MgFe2O4 (magnesium ferrite) [Imma] was studied in r2SCAN+U, where its c-axis hole mass m_h,c equals 1.1 m0, its m_h* (∥ a) equals 1.6 m0 and its hole eff. mass (b direction) equals 3.4 m0. Within r2SCAN+rVV10, TlAg2InCl6 [R3] is found to have an electron band mass of 1.20 m0. intermetallic Sc2CoNiGa10 [P4/mmm] was studied in r2SCAN meta-GGA, where its Sc 3d partial density of states at the Fermi level per eV per Sc atom equals 0.38, its Co 3d partial density of states at the Fermi level per eV per Co atom equals 0.53, its Ni 3d partial density of states at the Fermi level per eV per Ni atom equals 0.27, its Ga 4s partial density of states at the Fermi level per eV per Ga atom equals 0.038 and its Ga 4p partial density of states at the Fermi level per eV per Ga atom equals 0.15. Within r2SCAN+rVV10, C20H26CdN4O12S2 [P-1] is found to have a mean net atomic charge of N from Bader analysis of -1.36 e, a mean net atomic charge of H from Bader analysis of 0.32 e, a mean net atomic charge of Cd from Bader analysis of 1.39 e, a mean net atomic charge of C from Bader analysis of 0.20 e, a mean net atomic charge of O from Bader analysis of -1.37 e and a mean net atomic charge of S from Bader analysis of 4.06 e.